Relaxed structures from a DFT study of Cd on Zn's site in MgZnSe2 (P-4m2)

They can include metastable forms and reference structures, such as a clean host or a free molecule. Learned potentials proposed many of the starting structures, and made any amorphous part.

A periodic cell (CdMg12Se24Zn11), relaxed in r2SCAN+rVV10:
48
Lattice="-4.0806 -8.1612 -5.8158 4.0806 -8.1612 5.8158 -8.1612 4.0806 5.8158" pbc="T T T"
Zn -2.031 -10.233 -2.891
Zn -6.17 -6.131 -2.91
Se -2.065 -12.261 -1.522
Se -6.124 -8.155 -1.508
Se -6.11 -4.095 -1.529
Se -2.041 -8.287 -1.411
Se -2.037 -3.955 -1.42
Mg -0.024 -12.226 -0.021
Mg -8.161 -8.161 0.016
Mg -4.107 -8.178 0.046
Mg 0.026 -8.177 0.038
Mg -8.146 -4.108 -0.017
Mg -4.103 -4.062 0.037
Mg 0.023 -4.061 0.041
Se -0.133 -14.286 1.437
Se -8.018 -2.041 1.44
Se 0.001 -10.22 1.539
Se -8.158 -6.122 1.539
Se -4.084 -6.116 1.535
Se 0.001 -6.118 1.525
Se -4.049 -2.021 1.547
Se 0.018 -2.023 1.55
Se -4.097 -10.221 1.554
Zn -6.132 -10.213 2.932
Zn -2.043 -10.209 2.914
Zn 2.032 -10.169 2.916
Zn -6.119 -6.122 2.922
Zn -2.035 -6.114 2.904
Zn 2.039 -6.12 2.907
Cd -10.198 -2.043 2.909
Zn -6.07 -2.035 2.932
Zn -2.017 -2.035 2.928
Se -6.129 -12.251 4.311
Se -6.127 -8.164 4.303
Se -2.032 -8.156 4.277
Se 2.019 -8.143 4.288
Se -6.118 -4.082 4.304
Se -2.044 -4.081 4.299
Se -6.121 0.002 4.311
Mg -0.01 -8.159 5.822
Mg 4.055 -8.186 5.797
Mg -4.066 -8.139 5.795
Mg -4.08 -4.08 5.826
Mg -0.012 -4.085 5.83
Se -4.097 -6.121 7.347
Se -0.044 -6.126 7.348
Se -4.08 -2.042 7.349
Zn -2.067 -6.126 8.738

A periodic cell (CdMg12Se24Zn11, charge +2), relaxed in r2SCAN+rVV10 with forces of up to 0.11 eV/Å left:
48
Lattice="-4.0806 -8.1612 -5.8158 4.0806 -8.1612 5.8158 -8.1612 4.0806 5.8158" pbc="T T T"
Zn -6.64 -6.109 -2.566
Cd -2.054 -6.112 -2.157
Se -1.987 -12.29 -1.49
Se -6.121 -8.171 -1.506
Se -6.131 -4.041 -1.492
Se -2.014 -8.457 -1.236
Se -2.015 -3.767 -1.231
Mg -8.309 -4.125 -0.158
Mg -4.067 -12.208 -0.051
Mg -8.187 -8.134 0.023
Mg -4.142 -8.194 0.109
Mg -4.141 -4.055 0.103
Mg 0.067 -8.212 0.177
Mg 0.064 -4.04 0.19
Se -8.949 -2.009 1.19
Se -4.102 -10.255 1.536
Se -4.024 -6.109 1.519
Se -8.198 -6.047 1.466
Se 0.031 -10.288 1.614
Se 0.023 -6.131 1.593
Se -4.093 -1.997 1.566
Se 0.047 -1.96 1.622
Zn -6.12 -6.06 2.749
Zn -6.189 -10.232 2.8
Zn -2.072 -10.183 2.869
Zn -10.146 -6.199 2.933
Zn -2.017 -6.129 2.949
Zn -2.027 -2.062 2.904
Zn -5.701 -2.021 3.326
Se -6.169 -8.112 4.038
Se -6.149 -12.331 4.061
Se -2.037 -8.194 4.3
Se 2.101 -8.128 4.327
Se -6.189 -4.125 4.288
Se -2.051 -4.077 4.291
Se -6.18 0.073 4.31
Mg -4.209 -8.082 5.584
Mg -8.035 -8.044 5.699
Mg -8.03 3.958 5.707
Mg 0.028 -8.196 5.769
Mg -4.099 -4.124 5.789
Se -7.294 -10.199 6.999
Se -0.003 -6.135 7.238
Se -4.142 -6.196 7.257
Se -4.137 -2.06 7.257
Zn -2.08 -6.19 8.536
Zn -6.08 -6.044 8.73
Zn -6.08 -2.046 8.742

A periodic cell (CdMg24Se48Zn23), relaxed in r2SCAN+rVV10:
96
Lattice="0 8.1612 11.6317 8.1612 -12.2419 0 8.1612 12.2419 0" pbc="T T T"
Mg 4.08 -4.082 0.003
Mg 8.16 -4.08 0.003
Mg 12.24 -4.08 0.004
Mg 8.163 0.001 0.003
Mg 12.234 -0.003 -0.001
Mg 8.161 8.161 0.003
Se 8.021 -10.202 1.435
Se 4.225 2.041 1.439
Se 8.163 -6.123 1.528
Se 4.077 -2.041 1.532
Se 8.162 -2.038 1.527
Se 12.245 -2.038 1.527
Se 8.19 2.042 1.522
Se 12.211 2.038 1.518
Se 4.078 6.119 1.528
Se 8.159 6.116 1.522
Se 12.242 6.115 1.523
Se 8.165 10.2 1.531
Zn 6.12 -6.124 2.906
Zn 10.2 -6.068 2.906
Zn 6.122 -2.042 2.908
Zn 10.203 -2.023 2.903
Cd 2.044 2.039 2.899
Zn 6.176 2.04 2.918
Zn 10.202 2.037 2.915
Zn 14.228 2.035 2.904
Zn 6.121 6.119 2.905
Zn 10.201 6.1 2.899
Zn 10.203 10.15 2.914
Zn 6.123 10.2 2.909
Se 6.121 -4.084 4.289
Se 10.2 -4.042 4.294
Se 6.124 -0.001 4.291
Se 10.203 0.005 4.294
Se 14.28 0 4.288
Se 6.123 4.08 4.289
Se 10.203 4.071 4.288
Se 14.28 4.076 4.283
Se 10.201 8.117 4.291
Se 6.12 8.158 4.289
Se 2.038 4.219 4.373
Se 10.202 12.106 4.378
Mg 8.159 -4.077 5.818
Mg 4.104 -0.019 5.845
Mg 8.164 0 5.818
Mg 12.241 -0.001 5.817
Mg 4.102 4.107 5.84
Mg 8.165 4.079 5.811
Mg 12.241 4.075 5.809
Mg 16.297 4.103 5.837
Mg 4.08 8.165 5.817
Mg 8.16 8.154 5.814
Mg 12.241 8.152 5.815
Mg 8.136 12.222 5.845
Se 8.16 -2.039 7.346
Se 4.076 2.048 7.332
Se 8.162 2.043 7.34
Se 12.243 2.041 7.342
Se 8.166 6.112 7.337
Se 12.238 6.108 7.335
Se 4.082 10.204 7.346
Se 8.166 14.288 7.332
Se 8.151 -6.107 7.361
Se 4.09 6.139 7.363
Se 8.151 10.182 7.356
Se 12.25 10.181 7.356
Zn 6.124 -2.048 8.729
Zn 10.202 -2.042 8.724
Zn 6.116 2.048 8.711
Zn 10.202 2.039 8.722
Zn 2.04 6.124 8.728
Zn 6.134 6.116 8.724
Zn 10.202 6.117 8.72
Zn 14.269 6.114 8.723
Zn 6.117 10.194 8.731
Zn 10.201 10.194 8.724
Zn 6.127 14.291 8.713
Zn 10.201 14.282 8.72
Se 6.102 0.01 10.083
Se 10.201 -0.001 10.106
Se 2.041 4.08 10.105
Se 6.122 4.078 10.106
Se 10.201 4.079 10.106
Se 14.281 4.078 10.108
Se 6.137 8.149 10.098
Se 14.263 8.147 10.097
Se 2.041 8.164 10.113
Se 10.199 8.154 10.105
Se 10.199 12.24 10.098
Se 6.135 12.253 10.083
Mg 8.137 0.023 11.599
Mg 4.1 8.138 11.609
Mg 16.3 8.134 11.605
Mg 8.161 12.241 11.627
Mg 12.236 12.239 11.626
Mg 4.1 12.264 11.603

A periodic cell (CdMg12Se24Zn11), relaxed in HSE06:
48
Lattice="-4.0806 -8.1612 -5.8158 4.0806 -8.1612 5.8158 -8.1612 4.0806 5.8158" pbc="T T T"
Zn -2.031 -10.228 -2.892
Zn -6.169 -6.132 -2.909
Cd -2.038 -6.123 -2.904
Se -2.062 -12.259 -1.523
Se -6.119 -8.156 -1.503
Se -6.108 -4.097 -1.528
Se -2.039 -8.273 -1.421
Se -2.038 -3.969 -1.426
Mg -0.021 -12.229 -0.02
Mg -8.16 -8.16 0.015
Mg -4.101 -8.178 0.044
Mg 0.023 -8.179 0.037
Mg -8.145 -4.103 -0.015
Mg -4.101 -4.063 0.036
Mg 0.019 -4.059 0.039
Se -0.12 -14.286 1.449
Se 0 -10.224 1.538
Se -8.158 -6.12 1.535
Se -4.084 -6.117 1.532
Se 0.002 -6.119 1.519
Se -8.034 -2.042 1.45
Se -4.051 -2.023 1.545
Se 0.018 -2.02 1.547
Se -4.098 -10.221 1.551
Zn -6.133 -10.212 2.932
Zn -2.044 -10.209 2.916
Zn 2.031 -10.176 2.916
Zn -6.119 -6.119 2.922
Zn -2.034 -6.113 2.904
Zn 2.037 -6.121 2.908
Zn -6.075 -2.033 2.929
Zn -2.018 -2.035 2.929
Se -6.129 -12.251 4.314
Se -6.125 -8.162 4.305
Se -2.032 -8.154 4.279
Se 2.019 -8.148 4.288
Se -6.119 -4.077 4.306
Se -2.042 -4.081 4.302
Se -6.124 0.001 4.315
Mg -0.01 -8.16 5.822
Mg 4.054 -8.182 5.799
Mg -4.066 -8.144 5.797
Mg -4.079 -4.081 5.826
Mg -0.009 -4.085 5.829
Se -4.097 -6.123 7.343
Se -0.045 -6.125 7.345
Se -4.081 -2.042 7.346
Zn -2.068 -6.126 8.738

A periodic cell (CdMg12Se24Zn11, charge +2), relaxed in HSE06 with forces of up to 0.18 eV/Å left:
48
Lattice="-4.0806 -8.1612 -5.8158 4.0806 -8.1612 5.8158 -8.1612 4.0806 5.8158" pbc="T T T"
Zn -6.621 -6.106 -2.573
Cd -2.039 -6.113 -2.163
Se -1.983 -12.291 -1.486
Se -6.122 -8.166 -1.501
Se -6.137 -4.041 -1.481
Se -2.014 -8.432 -1.25
Se -2.018 -3.793 -1.241
Mg -8.314 -4.123 -0.155
Mg -4.065 -12.214 -0.049
Mg -8.185 -8.135 0.031
Mg -4.138 -8.2 0.108
Mg -4.141 -4.047 0.104
Mg 0.064 -8.215 0.173
Mg 0.06 -4.033 0.184
Se -8.976 -2.01 1.191
Se -4.103 -10.257 1.536
Se -4.026 -6.108 1.509
Se -8.198 -6.045 1.463
Se 0.034 -10.29 1.611
Se 0.02 -6.128 1.58
Se -4.104 -1.993 1.569
Se 0.052 -1.956 1.619
Zn -6.12 -6.051 2.747
Zn -6.19 -10.231 2.801
Zn -2.071 -10.186 2.87
Zn -10.144 -6.193 2.938
Zn -2.018 -6.133 2.947
Zn -2.026 -2.058 2.903
Zn -5.712 -2.02 3.317
Se -6.166 -8.104 4.035
Se -6.149 -12.339 4.058
Se -2.043 -8.199 4.306
Se 2.101 -8.127 4.334
Se -6.183 -4.12 4.293
Se -2.049 -4.077 4.29
Se -6.174 0.069 4.315
Mg -4.213 -8.082 5.586
Mg -8.031 -8.047 5.699
Mg -8.028 3.962 5.707
Mg 0.025 -8.193 5.772
Mg -4.093 -4.13 5.793
Se -7.287 -10.199 7.014
Se 0.009 -6.137 7.247
Se -4.148 -6.199 7.257
Se -4.139 -2.063 7.255
Zn -2.082 -6.198 8.531
Zn -6.082 -6.051 8.738
Zn -6.083 -2.047 8.741

A periodic cell (CdMg12Se24Zn11, charge +2), relaxed in DD-RSH-CAM:
48
Lattice="-4.0806 -8.1612 -5.8158 4.0806 -8.1612 5.8158 -8.1612 4.0806 5.8158" pbc="T T T"
Zn -6.607 -6.104 -2.575
Cd -2.032 -6.112 -2.169
Se -1.983 -12.292 -1.468
Se -6.121 -8.171 -1.484
Se -6.137 -4.034 -1.46
Se -2.013 -8.44 -1.231
Se -2.018 -3.784 -1.222
Mg -8.316 -4.125 -0.155
Mg -4.066 -12.216 -0.05
Mg -8.183 -8.136 0.03
Mg -4.138 -8.204 0.108
Mg -4.14 -4.043 0.106
Mg 0.065 -8.219 0.175
Mg 0.06 -4.03 0.187
Se -8.982 -2.009 1.173
Se -8.198 -6.047 1.447
Se -4.102 -10.26 1.52
Se -4.026 -6.109 1.491
Se 0.033 -10.29 1.599
Se 0.02 -6.129 1.565
Se -4.112 -1.99 1.554
Se 0.048 -1.956 1.607
Zn -6.12 -6.048 2.747
Zn -6.191 -10.232 2.797
Zn -2.072 -10.187 2.873
Zn -10.144 -6.194 2.94
Zn -2.02 -6.133 2.945
Zn -2.03 -2.057 2.905
Zn -5.723 -2.02 3.314
Se -6.168 -8.105 4.047
Se -6.149 -12.339 4.071
Se -2.043 -8.198 4.321
Se -6.183 -4.125 4.311
Se -2.048 -4.079 4.303
Se -6.174 0.074 4.334
Se 2.099 -8.127 4.352
Mg -4.213 -8.079 5.582
Mg -8.032 -8.044 5.698
Mg -8.03 3.959 5.706
Mg 0.023 -8.19 5.772
Mg -4.091 -4.131 5.791
Se -7.291 -10.199 6.997
Se -4.143 -6.198 7.241
Se 0.02 -6.136 7.231
Se -4.141 -2.064 7.237
Zn -2.077 -6.202 8.529
Zn -6.079 -6.05 8.739
Zn -6.083 -2.047 8.741

A periodic cell (CdMg12Se24Zn11), relaxed in DD-RSH-CAM with forces of up to 0.13 eV/Å left:
48
Lattice="-4.0806 -8.1612 -5.8158 4.0806 -8.1612 5.8158 -8.1612 4.0806 5.8158" pbc="T T T"
Zn -2.031 -10.223 -2.891
Zn -6.164 -6.132 -2.909
Cd -2.038 -6.123 -2.903
Se -2.062 -12.256 -1.508
Se -6.118 -8.156 -1.488
Se -6.107 -4.098 -1.513
Se -2.039 -8.26 -1.413
Se -2.038 -3.982 -1.418
Mg -0.02 -12.231 -0.017
Mg -8.16 -8.16 0.014
Mg -4.099 -8.177 0.042
Mg 0.021 -8.178 0.035
Mg -8.145 -4.101 -0.014
Mg -4.099 -4.064 0.034
Mg 0.016 -4.06 0.037
Se -0.108 -14.286 1.442
Se -8.047 -2.042 1.442
Se -4.098 -10.22 1.536
Se 0 -10.223 1.523
Se -8.158 -6.119 1.52
Se -4.084 -6.117 1.517
Se 0.002 -6.119 1.503
Se -4.053 -2.023 1.53
Se 0.018 -2.021 1.532
Zn -6.133 -10.212 2.933
Zn -2.044 -10.209 2.917
Zn 2.031 -10.182 2.917
Zn -6.119 -6.119 2.922
Zn -2.034 -6.112 2.904
Zn 2.037 -6.121 2.908
Zn -6.08 -2.033 2.928
Zn -2.018 -2.035 2.928
Se -6.129 -12.251 4.33
Se -6.125 -8.162 4.32
Se -2.032 -8.154 4.294
Se 2.019 -8.15 4.303
Se -6.12 -4.077 4.321
Se -2.042 -4.081 4.317
Se -6.124 0.001 4.33
Mg -0.01 -8.16 5.822
Mg 4.055 -8.18 5.801
Mg -4.066 -8.147 5.799
Mg -4.079 -4.082 5.825
Mg -0.009 -4.085 5.829
Se -4.097 -6.124 7.327
Se -0.043 -6.125 7.331
Se -4.081 -2.042 7.331
Zn -2.067 -6.125 8.738
